DFT results

## triclinic MnIr₂Ni₆ [P1̄], (100) slab, 8.6 Å thin film
DFT-PBEsol results
remark: not the ground state
work function: 4.96 eV

## molybdenum dioxide, (110)-cut slab, film thickness ~10 Å
HISS results
work function: 5.60 eV